Simulation summary

| Compound | Space group | Theory | Calculated band gap [eV] |
|---|---|---|---|
| orthorhombic KLuZnTe3 | Cmcm, #63 | HSE06 | 2.06 |
| cubic NaHg12 | Im-3, #204 | r2SCAN | 0.00 |
| Cd5Se4S | I-4 | r2SCAN+rVV10 | 1.11 |
| monoclinic K2In2Te3 | C2/m, #12 | r2SCAN+rVV10 | 1.32 |